Simulation summary

| compound | symmetry | theory | result |
|---|---|---|---|
| GaPt₂Fe₃ | Cmmm, no. 65 | r2SCAN+rVV10, from the Fermi surface | average unscreened plasma frequency 5.07 eV |
| NbTaTe₄ | P2/m, no. 10 | a sum over the Fermi surface (r2SCAN on LDA's structure, without spin-orbit coupling) | average unscreened plasma frequency 3.98 eV; lowest Drude plasma frequency in any crystal direction 2.91 eV; maximum plasma frequency over all directions 4.52 eV; square root of the Fermi-surface average of v_F² 5.01 10⁵ m/s; ρλ figure of merit 16.3 10⁻¹⁶ Ω m²; resistivity–mean free path product along the most favorable axis 13.2 10⁻¹⁶ Ω m² |
| ReSc₃Y₃Te₂ | P6̄2m, no. 189 | r2SCAN, from the Fermi surface | average unscreened plasma frequency 1.76 eV |
| LiIr2Ga | Fm-3m | PBE, from the Fermi surface | average unscreened plasma frequency 8.00 eV |